Computed values

Compound, Case, Method, Remark, Result
wet-etch step in which aqueous OH⁻ breaks the Si-Ge bond of the SiGe cluster model Si(GeH3)(OH)2-GeH3, "with 3 extra explicit water molecules and 1 M etchant, via an associative route", ωB97M-V/C-PCM//B3LYP-D4, this method missed its lab check; the change with temperature is unreliable; ωB97M-V's barriers for Ge and SiGe are far above those from measured etch rates, "log₁₀(k_TST/s⁻¹) per bond (80 °C, [etchant] = 1 M) 6.2"
the aqueous cleavage of the Ga-O bond of [Ga(OH)3-OSi(OH)3]⁻ (a cluster model of a silicate of Ga) by water, "3 further explicit waters, in pure water, hydrolysis", ωB97M-V/C-PCM//B3LYP-D4, "this method missed its lab check; the change with temperature is unreliable; the metal has fewer neighbors than in many solids, so may react far more easily than its film; the metal may hold too few waters; ωB97M-V's barriers on metals are below measured ones; forms with a further bridge, which can be much lower, were left out", log10 of the per-bond transition state theory rate in s⁻¹ at 80 °C in pure H2O 1.2; log10 of the per-bond transition state theory rate in s⁻¹ at 160 °C in pure H2O 1.5
Si–Ge bond oxidation in Si(GeH3)3-GeH3 (SiGe model cluster) by aqueous HO2⁻, "3 more waters included explicitly, 1 mol dm⁻³ etchant, oxidation proceeds stepwise", LC-ωPBE-D3(BJ)/SMD//B3LYP-D4, this method missed its lab check; the change with temperature is unreliable; ωB97M-V's barriers for Ge and SiGe are far above those from measured etch rates, "log₁₀(k_TST/s⁻¹) per bond (80 °C, [etchant] = 1 M) -3.7"
In-Sb bond oxidation in an aqueous medium with H2O2 as the oxidizing agent (InSb represented by an In(OH)2(H2O)-SbH2 cluster), "3 more waters included explicitly, 1 mol dm⁻³ etchant, oxidation proceeds stepwise", PBE0-D3(BJ)/SMD//B3LYP-D4, "this method missed its lab check; the change with temperature is unreliable; the metal has fewer neighbors than in many solids, so may react far more easily than its film; the metal may hold too few waters; ωB97M-V's barriers on metals are below measured ones", "log₁₀(k_TST/s⁻¹) per bond (80 °C, [etchant] = 1 M) -2.4"